According to r2SCAN+U, orthorhombic potassium nickel oxide (KNiO2) (Pmmn, orthorhombic) has a net spin moment of 0.0 μB per atom. At the DFT (r2SCAN) level, Fe(OH)3 (R3c) shows a maximum magnetic moment on an individual atom of 3.89 μB, a saturation magnetic polarisation Js of 0.00 T and an energy of the lowest non-ferromagnetic order relative to the ferromagnetic state of -226 meV per magnetic atom.